Simulation summary

- CdHg2STe2 (C222): HSE volume 28.5 Å^3/atom
- Ba2Ag8ZnHg (P-6m2, no. 187): BLYP volume 25.6 Å^3/atom
- Ga7N3Sb2As2 (P1, no. 1): GGA-PBEsol volume 18.1 Å^3/atom
- CdZn4Se4Te (Imm2, no. 44), at 0.5 GPa: r²SCAN volume 24.8 Å^3/atom
- CdHg3O4 (Pm, no. 6), +1% biaxial strain in the (010) plane: PET-MAD-S 1.6+D3(BJ) (machine-learned potential) volume 15.3 Å^3/atom
- Tl2PbI4 (C2/m, no. 12): r²SCAN volume 43.5 Å^3/atom
- WHfVO6 (P2, no. 3): HSE volume 22.3 Å^3/atom
- Cd5SeTe4 (R3m, no. 160): GGA-PBEsol volume 32.9 Å^3/atom